{"compound": "monoclinic AsCuK4LiSb", "space_group": "Cm", "method": "PBEsol", "mean nearest-neighbour (NN) distance of copper for a coordination number of 3 [Å]": 2.532, "mean nearest-neighbour (NN) distance of lithium for a coordination number of 3 [Å]": 2.645}
{"compound": "monoclinic C4CrCuSc4", "space_group": "Cm", "method": "r2SCAN", "mean nearest-neighbour (NN) distance of copper for a coordination number of 3 [Å]": 2.017, "mean nearest-neighbour (NN) distance of chromium for a coordination number of 3 [Å]": 1.850}